Calculated properties

Compound, Space group, Functional, Remark, Formation energy from the elements [eV atom⁻¹]
W6PtAl, Pm-3, DFT-HSE06, doubtful: it includes the strain energy of another functional's geometry, 0.0
MgTaIrZn, "F-43m, #216", DFT-r2SCAN, -, -0.4
ScTaS₄, "P2/m, #10", rev-vdW-DF2, -, -1.5
Ni₂Cu₃Al₃, "P-62m, #189", DFT (LDA), doubtful: it includes the strain energy of another functional's geometry, -0.4
Rb6TeSF2, Fm-3m, DFT-r2SCAN, -, -1.9
Li₄CaSb₂, "R-3m, #166", DFT-HSE06, -, -0.9
cesium hexafluoroaurate(V) (CsAuF₆), "R-3m, #166", r²SCAN+rVV10, -, -1.7
Cu₂BiO₃, "P2₁/c, #14", DFT-HSE06, -, -0.7
Ta5AlSi2, I4/mcm, PET-OMAD-S (machine-learned potential), -, -0.5
La₂CuPd₅Ni₄, "Cmmm, #65", MACE-MPA-0 (machine-learned potential), -, -0.4
Hf6P3SeS5, Cm, rev-vdW-DF2, -, -1.5
Pt7Au2, P-31m, PET-OMAD-S (machine-learned potential), -, 0.0
MgTl₂ZnF₆, "P4/mmm, #123", r²SCAN+SOC, -, -2.7
CsVP₂S₇, "C2, #5", DFT-HSE06, -, -0.8
SrCa₃Ir₂Rh₆, "R3m, #160", DFT-PBEsol, -, -0.3
Ta₃Nb₄N₇, "P3m1, #156", DFT (LDA), -, -1.6
ZnCoTe2O6, P21/c, N12, -, -1.0
Cs₂NaTiF₆, "Fm-3m, #225", DFT (LDA), doubtful: it includes the strain energy of another functional's geometry, -3.4
Mg₂Zr₂PdPt₃, "Imm2, #44", DFT-HSE06, -, -1.0
PdAg₂, "Pnma, #62", DFT-HSE06, doubtful: it includes the strain energy of another functional's geometry, -0.1
BaSr₂PbO₅, "P-42m, #111", DFT-r2SCAN, -, -2.3
Ca3Ag7Zn2, R-3m, DFT-r2SCAN, -, -0.2
Ir₆NiGa₅, "Immm, #71", DFT-HSE06, doubtful: it includes the strain energy of another functional's geometry, -0.6
Hf₃RuPd₂, "P4/mmm, #123", DFT-HSE06, doubtful: it includes the strain energy of another functional's geometry, -0.8